In₄CuAg₂ (110) (space group No. 12), thickness t = 12.2 Å | DFT-r2SCAN | average nearest-neighbor distance: 2.673 Å | extent of the slab's atomic coordinates along the surface normal: 11.45 Å | smallest interatomic separation: 2.622 Å
ordered ZnTe₀.₅Se₀.₅ (space group No. 99) | optB88-vdW | incompressibility: 23 GPa
CrP (100) (space group No. 109), thickness t = 9.0 Å | DFT (LDA) | mean density of states in a window of roughly ±0.2 eV centred on EF: 0.882 states/eV per atom | spin polarization P close to the Fermi level: 12.38 % | maximum local spin moment: 2.951 Bohr magnetons
Ag₂MgGeTe₄ (100) (space group No. 121), thickness t = 15.8 Å | DFT-PBEsol | electron affinity (EA): 5.11 eV
Pd₂CaGeSi (space group No. 129), neutral Ca vacancy (V_Ca), 30-atom cell, chemical potentials of the pure elements | DFT-HSE06 (remark: doubtful: it includes the strain energy of another functional's geometry) | energy of formation: 3.47 eV
Al₅As₃Se₃ (space group No. 6), neutral As vacancy (V_As) (site 2 of 2), 33-atom cell, chemical potentials of the pure elements | rMS-RPBEl (remark: doubtful: it includes the strain energy of another functional's geometry) | energy of formation: 4.05 eV
BaAu2Sn (space group R-3m) | MACE-MPA-0 (machine-learned potential) | incompressibility: 39 GPa
CuPt-ordered In₀.₅Ga₀.₅Sb (112̄0), thickness t = 8.9 Å | DFT (LDA) (remark: doubtful: it includes the strain energy of another functional's geometry) | E_surf: 0.53 J/m2
CoMnTiGe (110) (space group No. 216), thickness t = 6.1 Å | PBEsol+DMFT | maximum long-time d-shell magnetic moment in the paramagnetic phase: 2.772 Bohr magnetons | largest equal-time local magnetic moment of any d shell: 3.113 Bohr magnetons
CdTl₃Sb (space group No. 11) | DFT-r2SCAN | average volume per atom: 28.5 Å³ per atom
La₆GeAs₃S₂ (space group No. 2) | DFT-r2SCAN | mean density of states in a window of roughly ±0.4 eV centred on EF: 0.258 states/eV per atom
RuBaO₃ (space group No. 186) | MACE-MPA-0 (machine-learned potential) | formation energy from the elements: -1.91 eV per atom
La₂O₃ (space group No. 148), Sr atom occupying a La lattice site (Sr_La) (site 2 of 3), substituted fraction x = 1/12 | DFT-r2SCAN | substitution energy: 4.06 eV
Pt₇Sc (space group No. 225) | HISS | mean density of states in a window of roughly ±0.4 eV centred on EF: 0.691 states/eV per atom
Hf₂SiAsTe₂, neutral Si vacancy (V_Si) in a sheet, 54 atoms per supercell | DFT-r2SCAN | separation of the outermost nuclei along the surface normal: 6.912 Å | average outward displacement of the defect's nearest neighbors: -0.006 Å | maximum host-atom displacement: 0.117 Å
V4AlS8 (space group F-43m), Br substituting for S (4-fold site), 1 in 16 | DFT-HSE06 (remark: doubtful: the cell isn't fully relaxed) | substitution energy: -4.24 eV
CdInPSe (space group R3m) | MACE-MPA-0 (machine-learned potential) | polycrystalline shear modulus in the Voigt-Reuss-Hill approximation: 18.50 GPa | Hill Young's modulus EH: 49.65 GPa | c11: 82.80 GPa | c12: 36.38 GPa | c13: 34.90 GPa | c33: 92.87 GPa
In₃Rh₃Nb₃Li₂Na (space group No. 44) | DFT-r2SCAN | Debye temperature (elastic): 367.9 K
ordered Ga₀.₅Al₀.₅Sb (space group No. 21), Se atom occupying a Sb lattice site (Se_Sb), substituted fraction x = 1/16 | DFT (LDA) (remark: doubtful: it includes the strain energy of another functional's geometry) | substitution energy: -0.37 eV
Ga₂InS₂Se (space group No. 8) | rev-vdW-DF2 | average volume per atom: 24.9 Å³ per atom
Al₂InSb₃ (010) (space group No. 9), thickness t = 20.0 Å | DFT-PBEsol | electron affinity (EA): 4.09 eV
Nb5In (space group P4/mmm), (110) surface, 9.6 Å film | r2SCAN+SOC | E_surf: 2.03 J/m2
HfTi4C2N3 (space group C2/m), neutral N-on-C antisite, 30-atom cell, from the pure elements | r2SCAN+SOC (remark: doubtful: it includes the strain energy of another functional's geometry) | energy of formation: -1.58 eV
WMoSe2Te2 (space group P-3m1), As substituting for Te (site 2 of 2), 1 in 16 | r2SCAN+D3(BJ) | calculated largest energy gap near the Fermi level: 0.618 eV | calculated gap between the highest occupied and lowest unoccupied levels: 0.000 eV